First-principles data

monoclinic Sr₂ZnBr₆ (P2₁/c) by r²SCAN+rVV10 shifted to the HSE06 gap -> onset of direct absorption at 1 per μm 5.02 eV, calculated onset above band gap 0.14 eV, onset of direct absorption at 10 per μm 5.36 eV, direct absorption at 589 nm 0.00 per μm, efficiency of an ideal solar cell 0.5 μm thick by direct absorption 0.0 %
hexagonal La₃NiIn₅ (P6̄2m) by DFT-r2SCAN -> shear modulus 34.9 GPa, Young's modulus 87.8 GPa, Poisson ratio 0.26, density 7.30 g/cm³, hydrostatic bulk modulus 60.5 GPa, universal anisotropy index 0.57
tetragonal La₂NiPt₃Sn₄ (P4̄m2) by DFT-r2SCAN -> formation energy -0.88 eV per atom
monoclinic K₃Pb₂NpS₆ (C2/m) by r²SCAN+rVV10 -> nearest neighbours (Np–S) 2.62 Å, nearest neighbours (Pb–S) 2.94 Å, nearest neighbours (K–S) 3.11 Å
NbCoIrAl (F-43m) by DFT-r2SCAN -> volume 14.4 Å³ per atom
SrHgPaCl6 (P-31c) by r²SCAN+rVV10 -> electron density of states mass 16 m_e, effective density of conduction states at 300 K 1.6e+21 per cm³, distance to the next conduction band of its spin 0.00 eV, distance to the conduction bottom of the other spin 0.40 eV, hole density of states mass 12 m_e, effective density of valence states at 300 K 1.1e+21 per cm³
TaV4W (F-43m) by DFT-r2SCAN -> states at Fermi level with spin-orbit coupling 0.24 per eV per atom, cohesive energy with spin-orbit coupling 5.73 eV/atom
In7GeIrO8 (F-43m) by DFT-r2SCAN -> shear modulus 52.4 GPa, Young's modulus 139 GPa, Poisson ratio 0.33, density 7.57 g/cm³, hydrostatic bulk modulus 134 GPa, universal anisotropy index 0.64
tetragonal Ta₁₄Al (P4₂/mnm) by DFT-r2SCAN -> states at the Fermi level 0.70 per eV per atom
rhombohedral NaAg₂SbCl₆ (R3) by r²SCAN+rVV10 -> hole mass (in the ab plane) 4.8 m_e, hole mass (along c) 3.1 m_e
orthorhombic Hf₆MoIn₅ (Cmmm) by DFT-r2SCAN -> absorption of a small sphere in water (400 to 700 nm) 12 μm²/μm³, absorption of a small sphere in water (700 to 1350 nm) 5.2 μm²/μm³
orthorhombic Ca₅SiO₄(AsO₄)₂ (P2₁2₁2₁) by DFT-r2SCAN -> electrons per atom (filled shells, O 2p) 5.2, band centre from the valence band top (filled shells, O 2p) -2.13 eV
KCe2NbO6 (C2/m) by r²SCAN+U shifted to the HSE06 gap -> refractive index at long wavelengths 1.97, electronic permittivity 3.90, refractive index at 589 nm 2.03, birefringence at long wavelengths 0.017, birefringence at 589 nm 0.030, Abbe number 19
triclinic C₁₆H₁₆O₄S (P1̄) by r²SCAN+rVV10 -> electron mass (along [110]) 16 m_e, electron mass (at 21° from [1−10]) 26 m_e
rhombohedral Ba₂Pt₆GaAl (R3̄m) by DFT-r2SCAN -> states at the Fermi level 0.18 per eV per atom
orthorhombic CaCm₂H₈ (Immm) by DFT-r2SCAN -> mean Bader charge (Ca) 1.49 e, mean Bader charge (Cm) 1.75 e, mean Bader charge (H) -0.62 e